Simulation summary

Calculations on an O atom (neighbours Ga at 1.98 Å (which has 5 O), In at 2.08 Å (4 O), In at 2.16 Å (6 O), In at 2.32 Å (7 O); 4.0 Å from the defect) at an O vacancy (charge +2; the missing O was bonded to 1 In, 2 Ga and 1 Zn; nearest metals Ga at 2.2 Å, Ga at 2.2 Å, In at 2.3 Å, Zn at 2.7 Å and In at 3.3 Å) in amorphous InGaZnO4 with LAK on r²SCAN geometries (remark: such values missed their lab check; a learned potential made the glass; the sign means little, as η is near 1) yield a ¹⁷O NMR quadrupolar coupling parameter C_Q of 1.70 MHz and an electric-field-gradient (EFG) asymmetry η of 0.93.